CH3CH2CHC on the mixed aluminum/ruthenium-terminated RuAl (110) surface was studied in r2SCAN+rVV10//rev-vdW-DF2 (remark: the same calculation in rev-vdW-DF2 missed its lab check; the slab's lower magnetic state isn't used), where its E_f (vs. CH4(g), H2(g)) equals 3.01 eV.
CHC(O)CCHO on Ir(100) was studied in rev-vdW-DF2 (remark: this method missed its lab check), where its reaction energy to form it from the gases CH4, H2O and H2 equals 3.97 eV.
Within r2SCAN+rVV10//rev-vdW-DF2, H adsorbed as a single atom on NiAl(110) with Al/Ni termination and 6.4 NH units per nm² preadsorbed (0.94 nm² surface supercell) (remark: the same calculation in rev-vdW-DF2 missed its lab check on clean surfaces) is found to have a formation energy with H2(g) as the reference state of -0.55 eV and a shift in adsorption energy vs. the clean surface (positive if weaker) of -0.10 eV.
H* on Si-terminated tetragonal MoSi2(112) pre-covered with 2.4 (CH3)3CN nm⁻² (1.65 nm² surface supercell) was studied in rev-vdW-DF2 (remark: this method missed its lab check on clean surfaces), where its formation energy with H2(g) as the reference state equals -0.61 eV.
Within r2SCAN+rVV10//rev-vdW-DF2, RhO(cod) adsorbed on Rh(100) (cod: 1,5-cyclooctadiene) (remark: the same calculation in rev-vdW-DF2 missed its lab check) is found to have a formation energy relative to Rh(s), CH4(g), H2O(g) and H2(g) of 7.19 eV.
SiH3 adsorbed on Si-terminated IrSi(011) (axes b < a < c) precovered with 4.4 PF3 per nm² (1.57 nm² surface supercell) was studied in rev-vdW-DF2 (remark: this method missed its lab check on clean surfaces; an adsorbed state may be short-lived), where its E_f (vs. SiH4(g), H2(g)) equals -0.54 eV and its shift in adsorption energy vs. the clean surface (positive if weaker) equals 0.89 eV.
Within r2SCAN+rVV10//rev-vdW-DF2, SiCH3 on nickel-terminated δ-Ni2Si(100) (axes b < a < c) with a pre-existing PF3 coverage of 2.9 per nm² (1.05 nm² surface supercell) (remark: the same calculation in rev-vdW-DF2 missed its lab check on clean surfaces) is found to have a reaction energy to form it from the gases CH4, SiH4 and H2 of -0.85 eV and a shift in adsorption energy vs. the clean surface (positive if weaker) of 0.03 eV.
Within rev-vdW-DF2, cyclo[CCCCCHCH] adsorbed on Si/Ti-terminated Ti5Si3(0001) (remark: this method missed its lab check; the program warned about an electronic state) is found to have an E_f (vs. CH4(g), H2(g)) of 6.97 eV.
Within HSE06, V_Si near the interface of SiO2 on polar 4H-SiC surfaces (interface model 4) (6.4 Å into the 4H-SiC from interface 2, the C face, (000-1), of 4H-SiC against SiO2, at a site bonded to 4 C, Fermi level at the VBM of 4H-SiC, against Si) (remark: one site in one model; the defect moves or rebonds away from this site; not checked against measurements) is found to have a formation energy of the defect with charge q = +2 of 4.11 eV and a formation energy of the defect with charge q = +1 of 5.35 eV.
Within RPBE//rev-vdW-DF2, C2H5 adsorbed on Al-terminated Ni2Al3(10-11) (remark: the same calculation in rev-vdW-DF2 missed its lab check) is found to have an E_f (vs. CH4(g), H2(g)) of 1.04 eV.
Within rev-vdW-DF2, SiH2Cl on NbSi2(10-12) with Si termination and an Cl precoverage of 9.1 per nm² (1.53 nm² surface supercell) (remark: this method missed its lab check on clean surfaces; the surface itself rearranges; the layer rearranges into a higher form than its reference, and a lower one may exist; an adsorbed state may be short-lived; the layer has a lower arrangement that the search missed; the search may have missed a lower arrangement of the layer; may include a further rebuilding of the surface) is found to have a reaction energy to form it from the gases SiH4, HCl and H2 of -0.77 eV and a shift in adsorption energy vs. the clean surface (positive if weaker) of 1.01 eV.
Within optB88-vdW//rev-vdW-DF2, Al(CH3)2Cp adsorbed on Al/Cu-terminated θ-CuAl2(101) (remark: the same calculation in rev-vdW-DF2 missed its lab check) is found to have a formation energy (against Al(CH3)2Cp(g)) of -1.30 eV and a formation energy (reference species: Al(s), CH4(g), H2(g)) of 5.54 eV.
Within RPBE//rev-vdW-DF2, NH2NH(ads) on C6H6-precovered Mo(110) with a C6H6 areal density of 1.1 × 10^14 cm⁻² (1.75 nm² surface supercell) (remark: the same calculation in rev-vdW-DF2 missed its lab check on clean surfaces) is found to have an E_f (vs. NH3(g), H2(g)) of 0.70 eV.
Hf(HCl)(NH)Cl3 adsorbed on Hf/N-terminated HfN(100) was studied in r2SCAN+rVV10//rev-vdW-DF2 (remark: the same calculation in rev-vdW-DF2 missed its lab check; some starts fell apart, so it may be short-lived), where its formation energy relative to Hf(s), HCl(g), NH3(g) and H2(g) equals -10.45 eV.
Within HISS, interstitial H near the orthorhombic Hf0.5Zr0.5O2(100)/amorphous Al2O3 interface (1.4 Å into the amorphous Al2O3 from interface 1, bonded to 1 O at charge +1, bonded to 1 Hf + 1 Zr at charge -1, Fermi level at the VBM of orthorhombic Hf0.5Zr0.5O2, against H2 molecules) (remark: one site in one model; its depth differs with its charge; not checked against measurements) is found to have a formation energy of the defect with charge q = +1 of -4.35 eV and a formation energy of the defect with charge q = -1 of 5.52 eV.
Within rev-vdW-DF2, NH* on Ru(10-15) at a NH precoverage of 8.9 nm⁻² (1.35 nm² surface supercell) (remark: this method missed its lab check on clean surfaces; the layer rearranges into a higher form than its reference, and a lower one may exist) is found to have an E_f (vs. NH3(g), H2(g)) of 0.19 eV and a shift in adsorption energy vs. the clean surface (positive if weaker) of 0.89 eV.
Within r2SCAN+rVV10//rev-vdW-DF2, CH3C(CH)CH3 adsorbed on Al-terminated D023-ZrAl3(110) (remark: the same calculation in rev-vdW-DF2 missed its lab check) is found to have an E_f (vs. CH4(g), H2(g)) of 3.11 eV.
SiH3 on NiSi2(111) with Si termination and an Cl precoverage of 9.5 per nm² (1.15 nm² surface supercell) was studied in rev-vdW-DF2 (remark: this method missed its lab check on clean surfaces; the surface itself rearranges; the layer rearranges into a higher form than its reference, and a lower one may exist), where its E_f (vs. SiH4(g), H2(g)) equals 0.41 eV and its shift in adsorption energy vs. the clean surface (positive if weaker) equals 1.06 eV.
cyclo[CH2CH2CH2CH2CH](ads) on Pt(111) was studied in optB88-vdW//rev-vdW-DF2 (remark: the same calculation in rev-vdW-DF2 missed its lab check), where its E_f (vs. CH4(g), H2(g)) equals 3.06 eV.
a single F-for-O substitution in an amorphous oxide with cation composition In:Ga:Zn = 1:1:2 (n-type limit (EF at the CBM), chemical potentials set by ½F2 and ½O2, original first shell of the O site: Ga at 1.82 Å, Zn at 1.96 and 1.97 Å) was studied in HSE06 (remark: a learned potential made the glass; not checked against measurements; one site in one model; includes a lasting rearrangement of the glass), where its formation energy at charge -1 equals 1.15 eV.
Within optB88-vdW//rev-vdW-DF2, adsorbed SiHCl2 on the Si-terminated CoSi2(111) slab with a preadsorbed iPr-dad coverage of 0.7 nm⁻² (1.49 nm² cell, iPr-dad: 1,4-diisopropyl-1,4-diazabutadiene) (remark: the same calculation in rev-vdW-DF2 missed its lab check on clean surfaces) is found to have a reaction energy to form it from the gases HCl, SiH4 and H2 of -2.91 eV.
Within HISS, F_i in the interfacial region of Si4O5N2 on Si(001) (d = 0.6 Å from interface 2 into the a-Si4O5N2, q = +1: bonded to 1 Si, q = -1: bonded to 1 Si, Fermi level at the valence-band maximum of Si, relative to F2 molecules) (remark: one site in one model; includes a wider rearrangement of the stack; its rebonding leaves an atom further out short of a bond; not checked against measurements) is found to have a formation energy of the defect with charge q = 0 of -3.66 eV.
Within HISS, Al_Ga defect near the interface between amorphous Al2O3 and the amorphous InGaZnO4 beneath it (6.3 Å into the amorphous InGaZnO4 from interface 1, at a site bonded to 4 O, Fermi level at the VBM of amorphous InGaZnO4, against fcc Al and α-Ga) (remark: one site in one model; a hybrid's energy for a metal is a doubtful reference; not checked against measurements) is found to have a formation energy of the defect with charge q = 0 of -2.87 eV.
Cu(CF3C(O)CC(CF3)O)(cod) adsorbed on Al/Cu-terminated η2-CuAl(001) (axes b < c < a) (cod: 1,5-cyclooctadiene) was studied in RPBE//rev-vdW-DF2 (remark: the same calculation in rev-vdW-DF2 missed its lab check; some starts fell apart, so it may be short-lived), where its formation energy E_f with respect to solid copper and gaseous CH4, H2O, HF and H2 equals 20.56 eV.